First-principles data

## ordered Mg0.5Zn0.5Te (P3m1, #156)
PET-OMAD-S (machine-learned potential) results
remark: without LO-TO splitting
highest-frequency Γ mode without LO–TO splitting: 261 cm⁻¹

## hexagonal La2O3
DFT (PBE) results
remark: doubtful: it includes the strain energy of another functional's geometry
structural energy difference relative to the Ia-3 form: 25.02 meV/atom

## barium cadmium antimonide (BaCdSb2) (I4/mmm, #139), (001)-plane biaxial strain: -3%
r2SCAN meta-GGA results
strain-induced change in total energy: 17.90 meV/atom
half-trace of the in-plane stress tensor (compression negative): -3.017 GPa

## silver palladium lead oxide (Ag2PdPbO4) (I-4m2, #119)
DFT (PBEsol) results
remark: doubtful
c lattice constant: 10.56 Å

## scandium germanide (ScGe) (Cmcm, #63), (100)-plane biaxial strain: +1%
r2SCAN meta-GGA results
D(E) averaged from about 0.2 eV below to about 0.2 eV above EF: 0.469 states/eV per atom
average electron speed at the Fermi level: 4.700 10⁵ m/s

## brookite TiO2 (Pbca), +3% biaxial strain in the (100) plane
rigid-ion Morse (force field) results
remark: without LO-TO splitting
highest-frequency Γ mode without LO–TO splitting: 824 cm⁻¹
measured: unstrained TiO2 (rutile, P42/mnm): highest zone-centre phonon 826 cm⁻¹ (single crystal, B2g mode)

## intermetallic RhPtCuAl (F-43m, #216), under 3 GPa pressure
SevenNet-0 (machine-learned potential) results
cell volume per atom: 13.8 Å³ per atom

## ordered Zr0.5Ti0.5Se2 (R-3m, #166)
DFT (PBE) results
D(E) averaged from about 0.2 eV below to about 0.2 eV above EF: 0.517 states/eV per atom

## ordered CoSi0.5Ge0.5 (Pmc21, #26), uniaxial [100] strain of +0.8%
DFT (PBE) results
longest Ge–neighbour distance in the first coordination sphere: 2.685 Å
mean transverse strain ε_trans: -0.256 %

## intermetallic AuCu9Sn2 (P3m1, #156)
SevenNet-l3i5 (machine-learned potential) results
C44: 19.19 GPa

## IrPtGeSi (Pm, #6)
PET-OMAD-S (machine-learned potential) results
bulk modulus: 185 GPa

## intermetallic CaTlBi (F-43m, #216)
r2SCAN meta-GGA results
calculated band-gap energy: 0.00 eV

## lead telluride (PbTe), two-dimensional crystal
HSE06 hybrid DFT results
EA: 4.10 eV

## lithium zirconium tungsten oxide (Li2ZrWO6) (R3, #146)
DFT (PBE) results
crystallographic density Dx: 5.816 g/cm³
average nearest-neighbor distance ⟨dNN⟩: 1.962 Å
lattice parameter along the a axis: 5.214 Å
c lattice constant: 14.01 Å
average distance from the Zr site to its 3 nearest neighbors: 2.013 Å

## WGeSi (Cm, #8), +2.4% strain along the [100] axis, no transverse cell relaxation
DFT (PBEsol) results
average nearest-neighbor distance ⟨dNN⟩: 2.636 Å
minimum distance from Ge to its nearest neighbors: 2.644 Å
longest Ge–neighbour distance in the first coordination sphere: 2.784 Å

## Sn2GeC (P3m1)
DFT (PBEsol) results
formation energy from the elements: 0.64 eV per atom